formula	method	remark	result
amorphous Si62Al26Mg12 oxide	r2SCAN with HSE06's shift	a learned potential made the glass	computed Tauc optical gap 6.46 eV; real part of the refractive index at 633 nm 1.519
Hf21.4Y8.3Zr4Si2.5O54.9N8.9 glass	r2SCAN with HSE06's shift	a learned potential made the glass	computed Tauc optical gap 4.14 eV; real part of the refractive index at 633 nm 2.139
amorphous Al57Si36Y7 oxide	r2SCAN with HSE06's shift	a learned potential made the glass	computed Tauc optical gap 6.25 eV; real part of the refractive index at 633 nm 1.618
amorphous Ta75Ti14Hf11 oxide	r2SCAN with HSE06's shift	a learned potential made the glass	computed Tauc optical gap 4.52 eV; real part of the refractive index at 633 nm 2.153
Zr32.9Al3.7O47.6N15.9 glass	r2SCAN with HSE06's shift	a learned potential made the glass	computed Tauc optical gap 3.53 eV; real part of the refractive index at 633 nm 2.363
Ta11.6La11.3Hf10.3O66.7 glass	r2SCAN with HSE06's shift	a learned potential made the glass	computed Tauc optical gap 5.08 eV; real part of the refractive index at 633 nm 2.066
amorphous Si65Zr25Mg5Ti5 oxide	r2SCAN with HSE06's shift	a learned potential made the glass	computed Tauc optical gap 5.07 eV; real part of the refractive index at 633 nm 1.689
gallium-antimony-tellurium glass (23 at.% Ga, 7 at.% Sb and 70 at.% Te)	r2SCAN with HSE06's shift	a learned potential made the glass; this method failed a lab check: Tauc gap, between like materials	computed Tauc optical gap 0.638 eV
amorphous Hf60Ba35Al5 oxynitride with 15% N	r2SCAN with HSE06's shift	a learned potential made the glass	computed Tauc optical gap 4.14 eV; real part of the refractive index at 633 nm 2.014
(Ge0.53Hf0.47)O2 glass	r2SCAN with HSE06's shift	a learned potential made the glass	computed Tauc optical gap 5.00 eV; real part of the refractive index at 633 nm 1.889
Ta-doped TiO2 glass (23 cation % Ta)	r2SCAN with HSE06's shift	a learned potential made the glass	computed Tauc optical gap 4.09 eV; real part of the refractive index at 633 nm 2.373
amorphous Si33S67	r2SCAN with HSE06's shift	a learned potential made the glass; this method failed a lab check: Tauc gap, between like materials	computed Tauc optical gap 3.62 eV